Computed values

* monoclinic SiTe (silicon monotelluride) (space group C2, No. 5), +0.5% uniaxial strain along [100]: HSE06+D3 theoretical min. direct gap 1.146 eV, strain energy per atom 0.060 meV/atom, uniaxial stress (tension positive) 0.123 GPa